We ran DFT (LDA) on NaIBr2 in R-3m and found that its C44 is -2.22 GPa.
When Ta3W2Nb in P4/mmm is calculated with SevenNet-l3i5 (machine-learned potential), the C44 is 34.03 GPa, the ν_H is 0.414, the polycrystalline longitudinal sound velocity is 4.057 km s⁻¹, the shear sound speed (polycrystalline) is 1.554 km s⁻¹ and the Debye temperature (elastic) is 202.3 K.